First-principles data

non-crystalline In–Ga–Zn oxide with [In]:[Ga]:[Zn] = 1:4:1, Ga atom (bonded to 4 O; 3.12 Å from the defect) at interstitial H (charge +1; as a hydroxyl; nearest metals Ga at 2.5 Å, Ga at 2.5 Å, Ga at 2.8 Å, Ga at 2.8 Å and In at 3.0 Å) by r2SCAN (remark: such values missed their lab check; a learned potential made the glass) -> quadrupole coupling C_Q of ⁷¹Ga 4.9 MHz, field-gradient asymmetry η 0.33
non-crystalline Ga₂O₃, Ga atom (bonded to 4 O; to 5 O without the defect; 2.74 Å from the defect) at interstitial H (charge -1; as H on metal; nearest metals Ga at 1.5 Å, Ga at 2.2 Å, Ga at 2.7 Å, Ga at 2.8 Å and Ga at 2.9 Å) by LAK on r2SCAN geometries (remark: such values missed their lab check; a learned potential made the glass; usually not the lowest form at this charge) -> quadrupole coupling C_Q of ⁷¹Ga -18.6 MHz